Simulation summary

Sc2CuAl [P4/mmm]; DFT (PBEsol); N(E) within ~0.4 eV of EF 0.733 states/eV per atom
CoPdSi4 [R-3m]; r2SCAN meta-GGA; N(E) within ~0.4 eV of EF 0.189 states/eV per atom
YMgGe [I4/mmm, no. 139], Sn_Ge, 1 in 10; r2SCAN+SOC; N(E) within ~0.4 eV of EF 0.317 states/eV per atom
ZnFeTa4 [P4/mcc, no. 124]; HSE12s; N(E) within ~0.4 eV of EF 0.749 states/eV per atom
Ag4Be2SiGeTe8 [Amm2, no. 38]; DFT (PBEsol); N(E) within ~0.4 eV of EF 0.252 states/eV per atom; mixing enthalpy with respect to I-42m BeAg2SiTe4 and I-42m BeAg2GeTe4 0.832 meV per atom
NbRu2Al [Fm-3m], Sb substituting for Ru, 6.25% Sb; SCAN; N(E) within ~0.4 eV of EF 0.439 states/eV per atom
ZrAgZn2 [P4/mmm]; mBEEF; N(E) within ~0.4 eV of EF 0.532 states/eV per atom
NbFe8Al3 [P3m1]; DFT-LDA; N(E) within ~0.4 eV of EF 1.074 states/eV per atom; spin polarisation in the vicinity of the Fermi level 0.16 %; largest on-site spin moment 1.598 μ_B
Au2Nb3 [I4/mmm, no. 139]; MS2; N(E) within ~0.4 eV of EF 0.649 states/eV per atom
Cu2Ni3Ca [Cmmm, no. 65]; DFT (PBEsol); N(E) within ~0.4 eV of EF 0.968 states/eV per atom
CuMn4GaSe8 [I-4m2], neutral Mn vacancy, 28-atom cell; DFT (PBEsol); N(E) within ~0.4 eV of EF 0.547 states/eV per atom; spin polarisation in the vicinity of the Fermi level 15.51 %; net spin magnetisation per cell 23.37 μ_B; largest on-site spin moment 3.576 μ_B
HfPt3Se5Te3 [P3m1], As substituting for Se (site 4 of 5), 1 in 15; rev-vdW-DF2; N(E) within ~0.4 eV of EF 0.290 states/eV per atom